r²SCAN predicts that a neutral indium monovacancy (V_In) in wolframite indium niobate (periodic cell with 24 atoms) (remark: doubtful) has a max. atomic spin moment ms of 1.046 μ_B.
LDA+U predicts that a two-dimensional (2D) nanosheet of orthorhombic chromium(III) oxychloride (No. 59) (2L) has a max. atomic spin moment ms of 2.913 μ_B.
r2SCAN+rVV10 predicts that VCrP2Se8 (C2) has a max. atomic spin moment ms of 2.913 μ_B.
PBE predicts that substitutional arsenic on the sulfur site (As_S) (3-fold site) in a sheet of Bi4S3Te3 (1-in-6 replacement) has a max. atomic spin moment ms of 0.207 μ_B.
PBEsol predicts that perovskite lutetium chromite (remark: not the ground state) has a max. atomic spin moment ms of 2.312 μ_B. As measured, it has an ordered moment of 2.5 μB (orthorhombic perovskite, for Cr, neutron diffraction).
PBE predicts that substitutional tungsten on the tantalum site (W_Ta) in orthorhombic Al2TaNbO8 (No. 30) (1-in-4 replacement) (remark: doubtful: differences from other cells or methods may come from unequal k-meshes, smearings or other settings) has a max. atomic spin moment ms of 0.312 μ_B.
r²SCAN gives substitutional bismuth on the zirconium site (Bi_Zr) (site 1 of 2) in a sheet of Zr2N2ClBr (1-in-8 replacement) a max. atomic spin moment ms of 0.100 μ_B.
PBEsol gives the (100) surface of CoF2 (P42/mnm) (11.5 Å film) a max. atomic spin moment ms of 2.531 μ_B.
PBE gives MnP2O6 (P-31m) a max. atomic spin moment ms of 4.901 μ_B.
LDA gives a cubic europium telluride(001) slab (No. 225) (film 9.6 angstroms in thickness) a max. atomic spin moment ms of 6.811 μ_B.
PBE+D3(BJ) predicts that a sheet of VTeSe (P3m1) (1 layer) has a max. atomic spin moment ms of 0.840 μ_B.
r2SCAN+D3(BJ) predicts that the (0001) surface of MgCuO3 (R-3) (18.2 Å film) has a max. atomic spin moment ms of 0.841 μ_B.